First-principles data

PBE0-D3(BJ) on r2SCAN+rVV10 geometries gives the reaction Si-O + HF → Si-F + H-O of one molecule with one Si-O bond in amorphous-phase Na2Si2O5 (3 typical bonds, averaged) (remark: barely checked against measurements; a learned potential made the glass; probably about 0.2 eV too low, to judge by coupled cluster on molecules; the search is unsure in glasses with a metal; at some sites a higher saddle may lie on the way) a transition-state energy (relative to the free gas and the empty glass) of 0.87 eV.
r2SCAN on r2SCAN+rVV10 geometries gives the reaction Ta-O + HCl → Ta-Cl + H-O of one molecule with one Ta-O bond in amorphous-phase Ta2O5 (lowest of all such bonds tested) (remark: barely checked against measurements; a learned potential made the glass; probably about 0.2 eV too low, to judge by coupled cluster on molecules; the search is unsure in glasses with a metal; the molecule may have easier ways to react; the attacked bond doesn't fully break; a higher saddle may lie on the way) a transition-state energy (relative to the free gas and the empty glass) of 0.66 eV.
r2SCAN on r2SCAN+rVV10 geometries predicts that the reaction Al-O + NH3 → Al-NH2 + H-O of one molecule with one Al-O bond in amorphous-phase Al2SiO5 (attack on the Al of an AlO4 unit at one 1.7 Å bond chosen for a low saddle point, leaving O shared by 2 Al with a bridging angle of 126°) (remark: barely checked against measurements; a learned potential made the glass; other bonds change too; probably about 0.2 eV too low, to judge by coupled cluster on molecules; the search is unsure in glasses with a metal; the attacked bond doesn't fully break) has a transition-state energy (relative to the free gas and the empty glass) of 0.12 eV.
RPBE//r2SCAN+rVV10 gives the etch step (*Ge)2(*GeCl)SiCl + Cl(g) → (*Ge)(*GeCl)SiCl2 + *Ge• (Cl• breaking the Si-Ge back bond, from the Si side; Ge in place of three of the site's Si neighbours) on mono-Cl-terminated Si(100)-(2×1) (one Cl bonded to each dimer atom) (periodic surface cell, 1.18 nm² in area) (remark: r2SCAN+rVV10 missed its lab check on barriers; its electronic state is in doubt; semilocal DFT tends to lower or remove radicals' barriers; the saddle covers only part of the step; the saddle may be that of another motion; without the halogen atom's spin-orbit coupling) a transition-state energy (relative to the separated reactants) of -0.51 eV.
rev-vdW-DF2 on r2SCAN+rVV10 geometries predicts that the reaction Si-N + H2 → Si-H + H-N of one molecule with one Si-N bond in amorphous Si4O5N2 (at one 1.71 Å bond picked as typical, with the attacked Si bonded to 1 O and 3 N, and the leaving N to 3 Si at angles of 113° and 119° to the bond) (remark: barely checked against measurements; a learned potential made the glass; probably about 0.2 eV too low, to judge by coupled cluster on molecules; the attacked bond doesn't fully break) has a transition-state energy (relative to the free gas and the empty glass) of 2.57 eV and an activation barrier (from the molecule's lowest state beside the bond) of 2.62 eV.
rev-vdW-DF2 on r2SCAN+rVV10 geometries gives the reaction Si-O + NH3 → Si-NH2 + H-O of one molecule with one Si-O bond in amorphous-phase Hf2Si2O5N2 (bond length 1.61 Å, one bond selected for a low transition-state energy, attacked Si (CN: 3 O, 1 N), leaving O (CN: 1 Si, 1 Hf) at 166° to the Si–O bond) (remark: barely checked against measurements; a learned potential made the glass; other bonds change too; probably about 0.2 eV too low, to judge by coupled cluster on molecules; the search is unsure in glasses with a metal; the highest of 2 saddles; the attacked bond doesn't fully break; a higher saddle may lie on the way) a transition-state energy (relative to the free gas and the empty glass) of 0.64 eV.
HSE06-D3(BJ)//r2SCAN+rVV10 with a ωB97M-V cluster correction gives the etch step (*N)2SiF2 + HF(g) + HF(g) → (*N)SiF3 + *NH + HF(g) (HF breaking the Si-N back bond, with a second HF as the proton's relay; once the site has reacted with 1 HF) on (10-10) surface of β-Si3N4 terminated by NH2 (4.5 nm⁻²) and NH (4.5 nm⁻²) (simulation box with 1.32 nm² in-plane area) (remark: r2SCAN+rVV10 missed its lab check on barriers; a higher saddle may lie on the way) a transition-state energy (relative to the separated reactants) of 0.40 eV and a reverse barrier (from the adsorbed products) of 1.93 eV.
PBE0-D3(BJ) on r2SCAN+rVV10 geometries predicts that the reaction Si-O + H2 → Si-H + H-O of one molecule with one Si-O bond in bond-switching model of amorphous SiO2 at normal density (attack on the Si of an SiO4 unit at one 1.62 Å bond chosen for a low saddle point, leaving O shared by 2 Si with a bridging angle of 122°) (remark: barely checked against measurements; the glass is a bond-switching model; probably about 0.2 eV too low, to judge by coupled cluster on molecules; the attacked bond doesn't fully break) has a transition-state energy (relative to the free gas and the empty glass) of 1.81 eV and an activation barrier (from the molecule's lowest state beside the bond) of 1.94 eV.
r2SCAN+rVV10 gives the reaction Zn-O + H2O → Zn-OH + H-O of one molecule with one Zn-O bond in amorphous-phase ZnSnO3 (at one typical 2.06 Å bond of the attacked ZnO5 unit, leaving-group O attached to 2 Sn and 2 Zn, its other bonds at 104°, 109° and 110° to this one) (remark: barely checked against measurements; a learned potential made the glass; other bonds change too; probably about 0.2 eV too low, to judge by coupled cluster on molecules; the search is unsure in glasses with a metal; the highest of 2 saddles; the H passes by way of another atom; the energy may include a settling of the glass; a higher saddle may lie on the way) a transition-state energy (relative to the free gas and the empty glass) of 1.24 eV.
r2SCAN+rVV10 predicts that the reaction Si-O + H2 → Si-H + H-O of one molecule with one Si-O bond in amorphous MgSiO3 (at one 1.62 Å bond picked for a low product, with the attacked Si bonded to 4 O, and the leaving O to 1 Si and 2 Mg at angles of 91° and 170° to the bond) (remark: barely checked against measurements; a learned potential made the glass; other bonds change too; probably about 0.2 eV too low, to judge by coupled cluster on molecules; the search is unsure in glasses with a metal) has a transition-state energy (relative to the free gas and the empty glass) of 2.56 eV.
r2SCAN+rVV10 gives the reaction Si-O + HCl → Si-Cl + H-O of one molecule with one Si-O bond in x = 1.75 composition of a-SiOₓ modeled by Si40O70 (one typical 1.62 Å bond, attacked Si coordination: 3 O + 1 Si, leaving O coordination: 2 Si, angle at leaving O: 156°) (remark: barely checked against measurements; the glass is a bond-switching model; probably about 0.2 eV too low, to judge by coupled cluster on molecules) a transition-state energy (relative to the free gas and the empty glass) of 2.11 eV and an activation barrier (from the molecule's lowest state beside the bond) of 1.25 eV.
HSE06-D3(BJ)//r2SCAN+rVV10 with a ωB97M-V cluster correction predicts that the etch step (*Si)GeCl3 + Cl(g) → *Si• + GeCl4(g) (Cl• breaking the last Ge-Si back bond, from the Ge side; once the site has reacted with 2 Cl2) on Si0.5Ge0.5(100)(2×1) with one Cl per dimer atom (initial bond lengths at one Ge site: Ge–Cl 2.17, 2.17, 2.17 Å, Ge–Si 2.52 Å, cell area 1.22 nm²) (remark: r2SCAN+rVV10 missed its lab check on barriers; includes the strain of a crowded layer; one random arrangement of the alloy; semilocal DFT tends to lower or remove radicals' barriers; without the halogen atom's spin-orbit coupling) has a transition-state energy (relative to the separated reactants) of 0.35 eV.